DFT results

r²SCAN gives tetragonal Na₂HgSiTe₄ [I-4] a bulk modulus of 22 GPa. r²SCAN gives the (110) surface plane of cubic Cs₁₂K₃Au₄ [Im-3m] a surface energy of 0.1 J/m2. r2SCAN+rVV10 gives orthorhombic Ba₂InPb [Amm2] a bulk modulus of 27 GPa. r²SCAN predicts that rhombohedral Sc₂NS [R-3m] (spin-orbit: if heavy) has a resistivity at 300 K of a square wire 8 nm wide in r2SCAN, with any correction for spin-orbit coupling of 35.8 μΩ cm. r²SCAN gives KVTeO6 [P-31c] an electronic permittivity of 3.95, a lowest optical vibration of -73 cm⁻¹ and a highest vibration at Γ, with the longitudinal shift of 732 cm⁻¹. r2SCAN+U predicts that karrooite (MgTi2O5) [Cmcm] (temperature: 300, grain: 50) has a lattice thermal conductivity along c at 300 K by the Boltzmann equation in r2SCAN+U of 10.77 W/(m K). r2SCAN+rVV10 predicts that the (103) surface plane of tetragonal Zr₄AuIn₃ [P4/mmm] has a work function of 4.1 eV. strained cells' levels (r2SCAN, without spin-orbit coupling) gives ZnInAsTe [R3m] a holes' deformation potential of 2.2 eV. r²SCAN gives rhombohedral In₆WO₁₂ [R-3] an electronic permittivity by r2SCAN of 4.81. r²SCAN predicts that the (320) surface plane of orthorhombic MgZnS₂ [Pna2₁] has a surface energy of 0.6 J/m2. Meep, on r2SCAN gives rhombohedral GaSn₂Bi [R3m] a wire-grid extinction ratio at 248 nm of 25.3 dB and a wire-grid transmittance at 248 nm of 53 %. Boltzmann equation in r2SCAN predicts that MgIn2Te4 [I-4] (temperature: 500, grain: 20) has a mean lattice thermal conductivity at 500 K by the Boltzmann equation in r2SCAN of 1.73 W/(m K), a lattice thermal conductivity in its worst direction at 500 K by the Boltzmann equation in r2SCAN of 1.58 W/(m K), a ratio of the best direction's lattice thermal conductivity to the worst's at 500 K by the Boltzmann equation in r2SCAN of 1.30, a mean width of the phonons, as a share of their frequency, at 500 K by the Boltzmann equation in r2SCAN of 2.14 %, a share of the lattice thermal conductivity that is tunnelling between modes at 500 K by the Boltzmann equation in r2SCAN of 3.01 % and a mean lattice thermal conductivity in grains of 20 nm at 500 K by the Boltzmann equation in r2SCAN of 0.667 W/(m K). full matrix elements in PBEsol, on HSE06's bands predicts that monoclinic HgCd₂S₃ [Cc] has an electron mobility from full matrix elements of 640 cm²/(V s) and a hole mobility from full matrix elements of 42 cm²/(V s). r2SCAN+U, Reuss's bound at 300 K gives tetragonal PbVO₃ a Reuss bulk modulus at 300 K by r2SCAN+U of 43.6 GPa. linear response in r2SCAN predicts that rhombohedral Sc₅Se₄S [R-3m] (spin-orbit: if heavy) has an electron-phonon coupling λ in r2SCAN, with any correction for spin-orbit coupling of 0.50. r2SCAN, with independent particles predicts that Cu2MnTe3 [P21/m] has a film's extinction coefficient k at 248 nm of 1.73 and a film's refractive index n at 248 nm of 2.41.